First-principles data

DFT (r2SCAN) gives Y3Mg9Rh2 (space group Immm, orthorhombic) a states at the Fermi level per eV per atom of its element (Y 4d) of 1.46 and a states at the Fermi level per eV per atom of its element (Rh 4d) of 0.37.